[r2SCAN meta-GGA] CdGa4MnS8 (P-4): electron effective mass in the ab plane = 0.47 mₑ, electron effective mass along the c axis = 0.52 mₑ
[r2SCAN meta-GGA] As2AuNa5 (R-3m): calculated lowest direct bandgap = 1.24 eV, bandgap calculated with spin–orbit coupling (SOC) = 0.56 eV
[r2SCAN meta-GGA] CaIn2Mg5 (Immm): interband contribution to ε2 at 3 eV = 9.3, interband contribution to ε2 at 5 eV = 1.8
[r2SCAN meta-GGA] Mg2RuSi (P63/mmc): 400–700 nm absorption cross section per volume of a sphere in water in the small-particle limit = 18 μm²/μm³, 700–1350 nm absorption cross section per volume of a sphere in water in the small-particle limit = 6.6 μm²/μm³
[HSE06 hybrid DFT] Sc8OS3 (R-3m): calculated bandgap = 0.00 eV
[r²SCAN+rVV10] C22H4F8O2 (P-1): n(F 2p) per atom summed over filled states = 5.2, mean energy of the filled fluorine 2p states measured from the valence band edge = -6.52 eV
[r2SCAN meta-GGA] GaPr2 (Pnma): interband contribution to ε2 at 3 eV = 15, interband contribution to ε2 at 5 eV = 5.7
[r2SCAN meta-GGA] EuGe4In2Ir4 (I-42m): principal component of the electric field gradient at the europium site = 4.92 ×10²¹ V/m², EFG asymmetry (Eu) = 0.00, absolute value of eQV_zz/h at the europium nucleus = 107 MHz, Eu NQR frequency ν_NQR (highest line) = 32.2 MHz, principal component of the electric field gradient at the indium site = -22.6 ×10²¹ V/m², EFG asymmetry (In) = 0.64
[r2SCAN meta-GGA] La2Na3S6Y (C2/m): effective mass of electrons = 0.68 mₑ
[r²SCAN+rVV10] SrCuSb (P-6m2): single-crystal elastic constant C11 = 128 GPa, single-crystal elastic constant C12 = 44.0 GPa, single-crystal elastic constant C13 = 21.4 GPa, single-crystal elastic constant C33 = 88.7 GPa, single-crystal elastic constant C44 = 27.7 GPa
[r2SCAN meta-GGA] Mg6PtAg2 (P-3m1): reflectivity at 450 nm = 78 %, reflectivity at 550 nm = 80 %, reflectivity at 633 nm = 80 %, reflectivity at 650 nm = 79 %
[r²SCAN shifted to the HSE06 gap] AsBe2Ge2P3 (C2): static refractive index n(0) = 3.10, clamped-ion dielectric permittivity ε(∞) = 9.59, index of refraction at 589 nm = 3.42, birefringence in the long-wavelength limit = 0.052, Δn at 589 nm = 0.085, absorption threshold for vertical transitions at α = 1 μm⁻¹ = 2.74 eV
[r²SCAN shifted to the HSE06 gap with spin–orbit coupling] AgBiSe2 (P-3m1): ordinary refractive index at 589 nm = 3.59, c-axis refractive index at 589 nm = 4.60
[r²SCAN+rVV10] CeLa2Rb3Te6 (C2/m): size of the spin moment per cerium atom with spin-orbit interaction included = 1.03 μB, spin contribution to the total magnetic moment with SOC = 0.99 μB per formula unit
[r2SCAN meta-GGA] AlB2LiO5 (C2/c): pressure derivative of the band gap = 38.2 meV/GPa, calculated band-gap deformation potential dE_g/d ln V = -2.27 eV, calculated volume deformation potential of the minimum direct band gap = -2.53 eV, B = 59.3 GPa
[r2SCAN meta-GGA] C2CsN7O6 (P-1): single-crystal elastic constant C24 = 0.1 GPa, single-crystal elastic constant C25 = -0.4 GPa, single-crystal elastic constant C26 = 0.5 GPa, single-crystal elastic constant C34 = -0.5 GPa, single-crystal elastic constant C35 = -0.1 GPa, single-crystal elastic constant C36 = -0.9 GPa
[r²SCAN+rVV10] C5H12Cl2N4OZn (P-1): n(Zn 3d) per atom summed over filled states = 10, mean energy of the filled zinc 3d states measured from the valence band edge = -5.12 eV, n(C 2p) per atom summed over filled states = 2.6, mean energy of the filled carbon 2p states measured from the valence band edge = -5.23 eV, n(O 2p) per atom summed over filled states = 4.1, mean energy of the filled oxygen 2p states measured from the valence band edge = -5.42 eV
[r²SCAN+rVV10] Ba2CuSb3 (Fmmm): resistivity–mean free path product along the worst axis = 135 ×10⁻¹⁶ Ω m²
[r²SCAN+rVV10] C7H20ClO2PSi2 (P-1): modulus of elasticity in shear = 3.8 GPa, elastic modulus = 9.8 GPa, transverse contraction ratio = 0.30, calculated density = 1.34 g/cc, B = 7.5 GPa, universal anisotropy index A^U = 1.4
[r2SCAN meta-GGA] Ge2NiSr (Cmcm): reflectivity at 450 nm = 37 %, reflectivity at 550 nm = 38 %, reflectivity at 633 nm = 47 %, reflectivity at 650 nm = 48 %
[HSE06 hybrid DFT] O12Sb5Y3 (I-43m): calculated bandgap = 4.24 eV
[r2SCAN meta-GGA] BaGeIrSn2 (I4mm): electronic DOS at the Fermi energy = 0.40 per eV per atom
[r2SCAN meta-GGA] LaPd3Si2 (C2/m): electronic DOS at the Fermi energy = 0.44 per eV per atom
[r2SCAN meta-GGA] Hf6GaSn (Pm-3): mean atomic volume = 20.9 Å^3/atom
[r²SCAN+rVV10] CaSb3Zn3 (P63/m): interband contribution to ε2 at 0.5 eV = 18, interband contribution to ε2 at 0.75 eV = 9.7, interband contribution to ε2 at 1 eV = 8.3, interband contribution to ε2 at 1.25 eV = 7.0, interband contribution to ε2 at 1.5 eV = 7.7, interband contribution to ε2 at 2 eV = 6.0
[r2SCAN meta-GGA] Zr4C3 (C2/m): modulus of elasticity in shear = 114 GPa, elastic modulus = 282 GPa, transverse contraction ratio = 0.24, calculated density = 6.38 g/cc, B = 181 GPa, universal anisotropy index A^U = 0.08
[r²SCAN+U] betaII-Li2MnO4Si: splitting between the top valence band and the next same-spin band = 0.00 eV
[r2SCAN meta-GGA] As2MnZr (P4/nmm): CIELAB lightness L* = 77, CIE a* = 4, CIE b* = 3, C* = 5
[r2SCAN meta-GGA] Ca2AgAu3Ge4 (P-4m2): plasma energy ħω_p = 5.08 eV, root mean square (RMS) electron velocity on the Fermi surface = 7.97 ×10⁵ m/s, λ × ρ0 = 15.7 ×10⁻¹⁶ Ω m², lowest free-carrier plasma energy = 4.77 eV, maximum plasma energy ħω_p = 5.22 eV, ρ × λ (best axis) = 14.4 ×10⁻¹⁶ Ω m²
[r²SCAN+rVV10] LiSn2Br6 (Pnnm): reflectivity at 450 nm = 19 %, reflectivity at 550 nm = 17 %, reflectivity at 633 nm = 15 %, reflectivity at 650 nm = 15 %
[r²SCAN shifted to the HSE06 gap] In3Na4O8Tl (R-3m): ordinary refractive index at 589 nm = 2.02, c-axis refractive index at 589 nm = 1.92
[r²SCAN+rVV10 shifted to the HSE06 gap] FRb3S (P4/mbm): static refractive index n(0) = 1.77, clamped-ion dielectric permittivity ε(∞) = 3.14, index of refraction at 589 nm = 1.84, birefringence in the long-wavelength limit = 0.020, Δn at 589 nm = 0.024, reciprocal dispersive power = 15